Computed values

| Compound | Space group | Theory | Remark | Mixing energy relative to HfSnO4 and HfGeO4 in the P21/m structure [meV per atom] |
|---|---|---|---|---|
| Hf2SnGeO8 | Pm | DFT (LDA) | doubtful: the cell and its end members may not have kept one structure | 36.00 |